[GGA-PBEsol] Ag_5 on Ru(0001)-(2×2)-O (0.25 ML, hcp sites), lowest form found, unreacted with the surface (remark: the same calculation in r2SCAN+rVV10 missed its lab check; a larger cell may hold a lower, longer shape): binding energy per atom against isolated adatoms (positive if bound) = 0.17 eV, energy to detach one atom as an isolated adatom = 0.24 eV, energy per atom relative to the bulk metal = 0.40 eV, binding energy per atom against free atoms (positive if bound) = 2.69 eV, energy to split into adsorbed clusters of 3 and 2 atoms = 0.15 eV
[scalar-relativistic PBE0] an isolated pair of neutral Ni and Mo atoms, lowest electronic state found, relative to the separate atoms (remark: not checked against measurements): interaction energy (0.6 Å apart) = 1010.6 eV, interaction energy (0.7 Å apart) = 541.9 eV, interaction energy (0.8 Å apart) = 304.4 eV, interaction energy (0.9 Å apart) = 178.5 eV, interaction energy (1 Å apart) = 107.3 eV, interaction energy (1.1 Å apart) = 65.01 eV
[r²SCAN+rVV10] freestanding (210)-oriented brookite (Pbca) TiO₂ film 2 cation layers thick, indexed on a 9.2 × 5.4 × 5.1 Å cell, bare (remark: not checked against measurements; the k-mesh can miss a band edge): ionisation energy (mean of both faces) = 7.86 eV, electron affinity (mean of both faces) = 4.52 eV, calculated band gap (counting any surface states) = 3.3 eV
[r²SCAN+rVV10] amorphous Zr2Al2O7, reaction Al-O + H2O → Al-OH + H-O of one molecule with one Al-O bond, at one 1.81 Å bond picked for a low transition state, with the attacked Al bonded to 5 O, and the leaving O to 1 Al and 2 Zr at angles of 101° and 125° to the bond (remark: barely checked against measurements; a learned potential made the glass; other bonds change too; probably about 0.2 eV too low, to judge by coupled cluster on molecules; the search is unsure in glasses with a metal; the attacked bond doesn't fully break): transition-state energy (relative to the free gas and the empty glass) = 0.17 eV, activation barrier (from the molecule's lowest state beside the bond) = 0.18 eV
[rev-vdW-DF2//r²SCAN+rVV10] H-covered Si(001)-2×1, with one Sb atom in the nearest like top site that isn't bonded to the site, reaction H* + H* → H2(g) (recombinative desorption) at neighbouring atoms of two dimers in one row (Si-H and Si-H), no H on Sb, 2.36 nm² cell (remark: not checked against measurements): reaction energy (to the separated products) = 2.24 eV, reaction energy (to the adsorbed products, before desorption) = 2.16 eV, desorption energy of the gaseous product = 0.09 eV
[RPBE + dilute-defect thermodynamics] Al3Lu in Pm-3m, interstitial Lu, having pushed one Al off its site (remark: not checked against measurements): effective formation energy at low temperature (stoichiometric crystal) = 3.32 eV
[HSE06 ΔSCF on r²SCAN+rVV10 geometries] Si₀.₅Ge₀.₅(100)-(2×1) slab whose dimer atoms each carry one H, surface Ge atom (bonded to H and 2 Ge, and to Cl of the adsorbate; level with the adsorbate-free surface's top heavy atom) beside reacted SOCl2 (split into ClOS (on Si) and Cl (on Ge)), coverage 0.82 per nm² (remark: its lab check passed, but had no case like this; one random arrangement of the alloy; a 3p hole stands in for the 3d one; other products may be lower): core-level Ge 3d5/2 binding energy (from the vacuum level of the adsorbate-free surface, calibrated to one measured line) = 34.58 eV, core-level Ge 3d5/2 binding-energy shift (relative to the substrate's own line) = 0.90 eV
[DFT-LDA] 4L-MoS₂ with an AbA–BcB–CaC–AbA stacking sequence, sites lettered from the bottom, anions in capitals, in an applied vertical field D/ε0, positive upward, atoms held fixed (remark: not checked against measurements): out-of-plane electronic polarizability per area over ε0 (slope of the potential step against the field) = 20.84 Å
[r²SCAN ΔSCF on r²SCAN+rVV10 geometries] amorphous InGaZnO4 with 6.9 OH per nm², surface O atom (bonded to H and Zn, and to Si of the adsorbate; donating an H bond to O; 0.8 Å below the adsorbate-free surface's top heavy atom; one of 2 alike) beside intact adsorbed Si2Cl6, coverage 0.86 per nm² (remark: its lab check passed, but had no case like this; one small patch, and a learned potential made the glass; the surface is metastable, as it has a lower form; at best metastable, as a reacted form is lower; a bond of the surface opens): core-level O 1s binding energy (from the vacuum level of the adsorbate-free surface, calibrated to one measured line) = 536.92 eV, core-level O 1s binding-energy shift (relative to the substrate's own line) = 2.37 eV, initial-state part of the O 1s shift (relative to the substrate's own line) = 1.17 eV, final-state (screening) part of the O 1s shift (relative to the substrate's own line) = 1.20 eV
[r²SCAN+rVV10//rev-vdW-DF2] MoNBr adsorbed on Mo/N-terminated β-Mo2N(001) (remark: the same calculation in rev-vdW-DF2 missed its lab check): formation energy (against Mo(s), HBr(g), NH3(g) and H2(g)) = -1.45 eV
[scalar-relativistic r²SCAN] cobalt–gold neutral-atom pair in isolation, lowest electronic state found, classical scattering by the repulsive part of the potential, Au striking Co at rest, by laboratory energy (remark: not checked against measurements): nuclear stopping cross section (at 434 eV) = 676 eV Å², nuclear stopping cross section (at 1303 eV) = 1300 eV Å², nuclear stopping cross section (at 4342 eV) = 2480 eV Å², nuclear stopping cross section (at 13027 eV) = 4180 eV Å²
[ωB97X-D3(BJ)] gaseous SiF3(OAc)⁺, doublet, cation of: (acetato)trifluorosilane: Hirshfeld charge on the Si atom = 0.77 e, Hirshfeld charge on each F atom = -0.14 e, Hirshfeld charge on the acetato ligand = 0.63 e, Hirshfeld spin population on the Si atom = 0.01, Hirshfeld spin population on each F atom = 0.00, Hirshfeld spin population on the acetato ligand = 0.99
[LAK on r²SCAN geometries] a-InZnO (In:Zn = 5:1), O atom (bonded to 4 In; 3.04 Å from the defect) at an O vacancy (charge +2; the missing O was bonded to 4 In; nearest metals In at 2.1 Å, In at 2.2 Å, In at 2.4 Å, In at 2.8 Å and In at 3.6 Å) (remark: such values missed their lab check; a learned potential made the glass): quadrupole coupling C_Q of ¹⁷O = -2.02 MHz
[HSE06 on r²SCAN geometries] a-In₂O₃, H atom (neighbours In at 1.94 Å (which has 5 O), In at 2.03 Å (5 O); nearest O at 2.48 and 2.59 Å) at an O vacancy holding one H (charge +1; as H on metal; the missing O was bonded to 4 In; nearest metals In at 2.0 Å, In at 2.1 Å, In at 2.4 Å, In at 2.4 Å and In at 3.7 Å) (remark: such values missed their lab check, which had only other elements; a learned potential made the glass): quadrupole coupling C_Q of ²H = 0.047 MHz, field-gradient asymmetry η = 0.15
[PBE0-D3(BJ)//ωB97X-D3(BJ)] the gas-phase ion-pair formation e⁻ + SnMe(OH) → SnMe⁺ + OH⁻ + e⁻ (remark: not checked against measurements): thermochemical threshold energy at 0 K = 9.01 eV
[LC-ωPBE-D3(BJ)/SMD//B3LYP-D4] breaking of the Si-N bond in a cluster model of SiCN, Si(CH₃)₂(NH₂)-NHSiH₃, on reaction with H₃PO₄ in the aqueous phase, 3 further explicit waters, etchant at 1 mol/L, associative path (remark: this method missed its lab check; ωB97M-V's Si-N barriers are far below those from measured etch rates): Gibbs energy barrier at 25 °C (largest rise from the reactants or any minimum reached first) = 30.9 kJ/mol, log10 of the Eyring rate per bond in s⁻¹ (25 °C, 1 mol/L of etchant) = 7.4
[r2SCAN meta-GGA] fcc-Ir(111)/hcp-Re(0001)/fcc-Ir(111) with a 4-atomic-layer Re film, listed from the bottom up, strained by up to 1%, close-packed rows parallel, the two leads aligned (remark: this method missed its lab check; an idealized interface): work of adhesion (between the Re and the upper Ir) = 6.12 J/m²
[HSE06 on r²SCAN geometries] amorphous oxide with a metal composition of In:Ga:Zn = 1:3:6, O atom (bonded to 3 Zn; to 4 Zn without the defect; 3.87 Å from the defect) at interstitial H (charge -1; as a hydroxyl; nearest metals Ga at 2.3 Å, Zn at 2.4 Å, Zn at 2.5 Å, Zn at 2.6 Å and Zn at 2.6 Å) (remark: such values missed their lab check; a learned potential made the glass; metals trap two of the electrons, and in HSE06 such forms are almost never as stable as charge +1; includes a lasting rearrangement of the glass): quadrupole coupling C_Q of ¹⁷O = -1.82 MHz
[RPBE//r²SCAN+rVV10] bare (100) facet of CaO, reaction Ca* + TiCl4(g) → [1 Ti in Ca's place, with 2 Cl adsorbed]* + CaCl2(g) at a top Ca atom (originally bonded to 5 O), 1.37 nm² cell (remark: not checked against measurements): reaction energy of the conversion = -1.98 eV
[LDA on r²SCAN+rVV10 geometries] T-phase (P42/nmc) Hf₀.₅Zr₀.₅O₂ (112) film with 8 layers of metal ions and vacuum on both sides, indexed on a 3.6 × 3.6 × 5.2 Å cell, Hf and Zr in alternate planes, with 1 × (O replaced by NH) on each face per 37 Å² cell (remark: not checked against measurements): energy of the crystal that it was cut from relative to the bulk monoclinic (P21/c) phase = 84.7 meV per cation
[PBE0-D3(BJ)//ωB97X-D3(BJ)] gaseous RhI4, name: rhodium tetraiodide (remark: not checked against measurements; probably a little low, as the bonds to iodine come out too short): vertical electron affinity = 3.65 eV
[r²SCAN+rVV10] free-standing (011) slab of polar orthorhombic (Pca21) ZrO₂ with 4 cation layers, polar axis c, 1×2 cell, with 1 × (O²⁻ added on the positive face and O²⁻ taken off on the negative face) per 76 Å² cell, faces named by its polarization as cut (remark: not checked against measurements; the film left that phase as it relaxed, and what it became depends on the search): mean bond length of O bound to 2 cations (at the polarization's positive face) = 2.00 Å, mean Bader charge of O bound to 2 cations (at the polarization's positive face) = -1.22 e, mean bond length of O bound to 3 cations (at the polarization's positive face) = 2.12 Å, mean Bader charge of O bound to 3 cations (at the polarization's positive face) = -1.30 e
[r2SCAN meta-GGA] extra In atom in ordinary-density amorphous SiO₂ built by bond switching, mean over cells' lowest sites (remark: not checked against measurements; the glass is a bond-switching model; inside a band): transition level above valence band (+3/+2) = -0.25 eV, transition level above valence band (+2/+1) = -0.09 eV
[PW6B95-D3(BJ)//ωB97X-D3(BJ)] the gas-phase ligand exchange Ir(acac)(CO)2 + SiH(CH3)3 → IrH(CO)2 + Si(CH3)3(OC(CH3)(CHC(CH3)(O))), acac: acetylacetonate (remark: not checked against measurements): transition-state enthalpy at 298 K (relative to the separated reactants, singlet path, step 2 of 2) = 101.7 kJ/mol
[r2SCAN meta-GGA] AlB2-type MgB₂ (remark: not checked against measurements): product ρλ of resistivity and mean free path (constant mean free path, along a) = 8.58 ×10⁻¹⁶ Ω m², product ρλ of resistivity and mean free path (constant mean free path, along c) = 11.1 ×10⁻¹⁶ Ω m², product ρλ of resistivity and mean free path (constant mean free path, averaged over directions) = 9.27 ×10⁻¹⁶ Ω m²
[r2SCAN meta-GGA] an O vacancy with added 2 F near the interface of amorphous HfO2 on amorphous InGaZn4O7, 0.9 Å into the amorphous InGaZn4O7 from interface 2 (remark: one site in one model; not checked against measurements): binding energy (positive if bound) relative to 2 separate atoms of interstitial F 6.1 Å into the amorphous InGaZn4O7 (Fermi level at mid-gap of amorphous InGaZn4O7) = 3.90 eV, binding energy (positive if bound) relative to 2 separate atoms of interstitial F 6.1 Å into the amorphous InGaZn4O7 (Fermi level at the CBM of amorphous InGaZn4O7) = 2.80 eV
[r²SCAN ΔSCF on r²SCAN+rVV10 geometries] dried amorphous SiO2, with strained, exposed Si and 1.4 free OH per nm², C atom (in C4H8O; bonded to 2 H and 2 C; one of 2 alike) of reacted butanal (inserted into a surface Si-O bond), coverage 0.69 per nm² (remark: its lab check passed, but had no case like this; one small patch, and a learned potential made the glass; the surface is metastable, as it has a lower form; other products may be lower): core-level C 1s binding energy (from the vacuum level of the adsorbate-free surface, calibrated to one measured line) = 290.30 eV
[PBE0-D3(BJ)//ωB97X-D3(BJ)] ionizing electron–GaCl(OH₂) collision in the gas phase that yields the GaCl cation, a neutral H₂O fragment and 2 free electrons (remark: not checked against measurements): thermochemical threshold energy at 0 K = 10.12 eV
[GGA-PBEsol] Cu in Fm-3m, Cu-site Re impurity at the 60° dislocation (b = 1/2⟨110⟩), Burgers vector 1/2⟨110⟩, line along ⟨110⟩, glide plane (111), one defect per 7.6 Å of line: distance from Re to its nearest atom (at the core) = 2.5 Å, Löwdin charge of Re (at the core) = -0.58 e, distance of its best site from the core's centre = 3.5 Å, excess Voronoi volume of its best site in the clean core = 5.9 %
[r²SCAN-D4//ωB97X-D3(BJ)] electron ionization of gaseous InBr with loss of a neutral bromine atom to leave In⁺ + 2e⁻ (remark: not checked against measurements): thermochemical threshold energy at 0 K = 9.85 eV
[PW6B95-D3(BJ)//ωB97X-D3(BJ)] the reactant complex of the gas-phase reaction Ru(dmbd)(CO)2 + Si(NH2)(OSiH3)3 → RuH(NHSi(OSiH3)3)(dmbd)(CO)2, singlet; second reactant: a molecular model of an amino group on oxide; surface modeled: silicon oxynitride; dmbd: 2,3-dimethylbutadiene (remark: not checked against measurements): enthalpy at 298 K relative to the separated reactants = -99.6 kJ/mol
[r2SCAN meta-GGA] L12 Al3Li(111) roughened by a half-monolayer strip of its own atoms between two straight steps, steps about 14.7 Å apart, 166 Å² surface cell (remark: not checked against measurements): fraction of reflected electrons that keep their in-plane wavevector = 0.47, fraction of electrons reflected into another band = 0.40